Computed values

| Compound | Symmetry | Case | Functional | Result |
|---|---|---|---|---|
| hexagonal Ni3Sn | - | Ni(Sn) (q = 0) center, 24-atom cell, Ni-rich | PET-OMat-S (machine-learned potential) | formation energy 0.74 eV |
| In2Ga3AlN6 (indium gallium aluminum nitride) | No. 6 | - | GGA-PBE | volume 13.0 Å³ per atom |
| C16 Zr2Ni | No. 140 | Fe(Ni) center, 1 in 8 | r2SCAN+rVV10 | density of states within about 0.4 eV of the Fermi level 1.103 states/eV per atom |
| Zr2GeSiO8 | Pm | - | GGA-PBEsol | mean distance from Zr to its 6 nearest neighbours 2.072 Å |